Task: estimate the DFT-r2SCAN result for As1 P2 Sb3 Y6 (Cm).
Answer: density of states within about 0.4 eV of the Fermi level 0.139 states/eV per atom and energy of mixing from Y3PSb2 and Y3PAs2 in the P-3m1 structure 11.06 meV/atom

Q: What does DFT-r2SCAN give for Pt substituting for Ni in SrVNiAs2 (I-4m2) (1 in 5)?
A: The lattice constant a is 3.999 Å, the lattice constant c is 12.51 Å, the mean distance from the doped site to its 4 nearest neighbours is 2.535 Å and the change in volume per atom is 1.196 %.

Q: What does PBEsol+DMFT give for an As dopant on a S site (site 3 of 3) in S7 Se1 Sn3 Ti1 (R3m) (1-in-14 replacement)?
A: The largest lasting moment of a d shell in the paramagnet is 0.045 μB and the largest instantaneous moment of a d shell is 1.421 μB.

Q: What does EAM (force field) give for the (110) surface of TiTaMoCo (F-43m) (8.7 Å film)?
A: The surface energy is 1.8 J/m².

Q: What does PET-OMat-S+D3(BJ) (machine-learned potential) give for Ru substituting for Rh in RhAsS (Pca21) (1 in 8)?
A: The substitution energy is 0.6 eV.

Q: What does DFT-r2SCAN give for a Cu dopant on a Mn site in B2 MnPd (Pm-3m) (1-in-16 replacement)?
A: The substitution energy is 0.5 eV.

Task: estimate the rSCAN result for Heusler Co2MnGa(110) surface (4.0 Å thick layer) (remark: doubtful).
Answer: work function 4.6 eV

Task: estimate the DFT-r2SCAN result for Mn substituting for Ni in MgScNi4 (F-43m) (1 in 16).
Answer: substitution energy 0.2 eV

Q: What does HSEsol give for BaMgO2 (P3121)?
A: The volume is 16 Å³ per atom.

Q: What does DFT-r2SCAN give for V substituting for Ti in Ti2PS2 (R-3m) (1 in 14) (remark: doubtful: it includes the strain energy of another functional's geometry)?
A: The substitution energy is 1.2 eV.

Task: estimate the DFT-r2SCAN result for the neutral P vacancy (5-fold site) in In2 P1 Sb1 (P-1) (36 atoms per supercell).
Answer: density of states within about 0.4 eV of the Fermi level 0.299 states/eV per atom

Q: What does DFT-PBEsol give for Te substituting for S (next to 2 Nb and 1 Ta) in a sheet of HfTaNb2S8 (1 in 24) (remark: doubtful)?
A: The work function is 5.4 eV.

Task: estimate the DFT-r2SCAN result for Cr1 La1 S3(010) surface (Pnma) (7.5 Å thick layer).
Answer: electron affinity 5.0 eV

Q: What does r2SCAN+SOC give for C substituting for N in Zr6N (C2/m) (1 in 4)?
A: The density of states within about 0.4 eV of the Fermi level is 0.836 states/eV per atom.

Task: estimate the MACE-MPA-0 (machine-learned potential) result for Hf1 S1 Se1 Te4 Zr2 (Cm) (remark: doubtful: it includes the strain energy of another functional's geometry).
Answer: energy of mixing from HfZr2Se2Te4 and HfZr2S2Te4 in the Cm structure 2.590 meV/atom

Q: What does DFT-r2SCAN give for Al3 Co1 Ga1 Ru1 Sc3 (P-6)?
A: The volume is 17 Å³ per atom.